[r²SCAN+rVV10 on rev-vdW-DF2 geometries] bare tetragonal SrTiO3(001), TiO2-ended, ordered monolayer of the thiol C4H10S (R-SH → RS* + H*, R = butyl, H* on a surface anion) (remark: not checked against measurements; a small difference, which magnifies errors; at one density or more, protons moved, so the layer isn't quite the equation's product): differential reaction energy per molecule from 3.30 to 4.95 molecules/nm² (negative = favorable) = -1.4 eV
[r2SCAN meta-GGA] non-crystalline In–Ga–Zn oxide with [In]:[Ga]:[Zn] = 2:3:1, O atom (bonded to 2 Ga and 1 Zn; 3.76 Å from the defect) at interstitial H (charge -1; as a hydroxyl; nearest metals Zn at 2.3 Å, Zn at 2.4 Å, In at 2.6 Å, Ga at 2.6 Å and Ga at 2.7 Å) (remark: not checked against measurements; a learned potential made the glass; metals trap two of the electrons, and in HSE06 such forms are almost never as stable as charge +1; includes a lasting rearrangement of the glass; without the cell's charged background, about 0.2 eV higher per unit of positive charge; with the core hole its sign may differ): initial-state chemical shift of the O 1s binding energy from its mean in the defect-free film = 0.18 eV, change in the atom's initial-state O 1s binding energy on introducing the defect = 0.09 eV
[r²SCAN+rVV10] Hf-doped layered hexagonal Al0.75Sc0.25N with charge-compensating cation vacancies (Hf on 6.25%, vacancies on 2.08% of cation sites), layers held flat, clamped to the wurtzite phase's (0001) plane at -3% biaxial strain, one quasi-random Al32Sc12Hf3N48 cell: V per cation = 20.50 Å^3, ratio of the c to the a lattice parameter = 1.478, average in-plane stress (positive = tensile, negative = compressive) = -38.5 GPa
[PBEsol on HSE06 geometries] wurtzite AlN in P63mc, Ni on Al's site, charge 0, spin 3/2, about C3v symmetry, nucleus: N with 4 Al at 1.89 to 1.90 Å, 4.78 Å from the atom with the most spin, mean of 9 alike: ¹⁴N isotropic hyperfine coupling constant = 0.50 MHz, nitrogen-14 anisotropic hyperfine parameter (A∥ − a)/2 = 0.27 MHz, ¹⁴N NQCC = -0.04 MHz, site spin magnetisation (Voronoi-cell integration) = 0.013 electrons
[RPBE//r²SCAN+rVV10] adsorbate-free monoclinic ZrO2(-111), reaction SiCl3* → SiCl2* + Cl* (further dissociation; following Si2Cl6 → SiCl3* + SiCl3*; the grafted Si is bonded to one O of the surface; SiCl3 = trichlorosilyl), 1.33 nm² cell (remark: not checked against measurements; the saddle covers only part of the step): activation barrier = 1.04 eV, activation energy of the reverse reaction = 0.74 eV
[rev-vdW-DF2] fragmentation Ta(CH3)3(NH2)Cl2(a) → Ta(CH3)3Cl2(a) + NH2(a) on (10-11)-oriented ε-TaN with nitrogen termination (remark: this method missed its lab check; a bond is so stretched that an adsorbate may be little more than its pieces; a pose with a barely broken bond is lower; the barrier may be too low, as DFT didn't follow the whole path): forward activation barrier from the adsorbed reactant = 0.11 eV
[r2SCAN meta-GGA] a-In-Ga-O (cation ratio In:Ga = 1:5), Ga atom (bonded to 4 O; 2.47 Å from the defect) at interstitial H (charge +1; as a hydroxyl; nearest metals Ga at 2.4 Å, Ga at 2.5 Å, In at 2.5 Å, Ga at 2.7 Å and Ga at 3.3 Å) (remark: such values missed their lab check; a learned potential made the glass): gallium-71 quadrupolar coupling C_Q = 12.0 MHz, asymmetry parameter of the nuclear quadrupole interaction = 0.40
[r2SCAN meta-GGA] a-In-Zn-O (cation ratio In:Zn = 1:2), O atom (bonded to 3 In and 1 Zn; 3.39 Å from the defect) at interstitial H (charge -1; as a hydroxyl; nearest metals Zn at 2.4 Å, Zn at 2.4 Å, In at 2.6 Å, In at 2.7 Å and Zn at 2.7 Å) (remark: not checked against measurements; a learned potential made the glass; it may ionize in a larger cell; metals trap two of the electrons, and in HSE06 such forms are almost never as stable as charge +1; includes a lasting rearrangement of the glass; without the cell's charged background, about 0.2 eV higher per unit of positive charge; with the core hole its sign may differ): initial-state chemical shift of the O 1s binding energy from its mean in the defect-free film = 0.05 eV, change in the atom's initial-state O 1s binding energy on introducing the defect = -0.17 eV
[ωB97M-V//ωB97X-D3(BJ)] gas-phase oxidative addition WCp2 + CH3OH → WH(CH3O)Cp2 (remark: this method missed its lab check on transition metals' reaction enthalpies; strong spin-orbit coupling is left out): ΔGr at 1 bar and 300 °C = -42.5 kJ/mol, ΔGr at 1 bar and 400 °C = -24.4 kJ/mol
[r2SCAN meta-GGA] amorphous In-Zn oxide (In:Zn = 2:1), O atom (bonded to 4 In at 2.07 to 2.24 Å), defect-free, quenched sample 4 (remark: such values missed their lab check; a learned potential made the glass): oxygen-17 quadrupolar coupling C_Q = 1.99 MHz, asymmetry parameter of the nuclear quadrupole interaction = 0.14
[r²SCAN+rVV10] OH-terminated α-cristobalite SiO2(101) with 4.9 single Si-OH groups per nm², band of the Si-O stretch of OH bonded to Si (mixed with the motion of the slab's own bonds; bend of OH bonded to Si; 6 modes per cell) at the reacting site after the step O-SiMe3* + WF6 → O-WF5* + SiMe3F (earlier: SiMe3(NMe2) binds at O-H and loses NMe2 as HNMe2), 1.6 nm² cell (remark: not checked against measurements; the product may have lower forms): integrated IR absorption intensity per cell, polarised along the surface normal = 90 km/mol
[r²SCAN+rVV10] B1-phase ZnS with Mg occupying 50% of cation sites, stress-free, one quasi-random Zn24Mg24S48 cell: Bader charge of Zn (average) = 1.06 e, Bader charge of Mg (average) = 1.71 e, Bader charge of S (average) = -1.38 e